First-principles data

formula, space group, system, method, remark, electron affinity [eV]
Janus SnSSe, P3m1, "sheet, 2 layers", HSE06@PBE, doubtful, 4.85